DFT results

| crystal | method | remark | d-band centre of top-layer Ta relative to the Fermi level [eV] |
|---|---|---|---|
| Ta(110) with Ga in a quarter of its top layer | r²SCAN+rVV10 | the added element's arrangement is assumed | 1.15 |